compound	theory	remark	result
V5Si3 on Si(110), with segregated Hf	r2SCAN	-	interface energy 0.88 J/m²
tetragonal Zr9S2(001) grown on trigonal ZrSe2(0001)	r2SCAN+rVV10	this method failed a lab check: work of separation	work of separation 1.93 J/m²